DFT results

Fe7NiN2 (No. 139); GGA-PBEsol (remark: doubtful: two programs disagree under PBEsol); spin polarisation near the Fermi level -12.96 %